{"compound": "rhombohedral BaSr2CaZr2Ti2O12", "space_group": "R3m", "method": "rigid-ion Morse (force field)", "remark": "doubtful: the cell and its end members may not have kept one structure", "enthalpy of mixing ΔH_mix from the R3m end members BaSr3Zr2Ti2O12 and BaCa3Zr2Ti2O12 [meV atom⁻¹]": 4.791}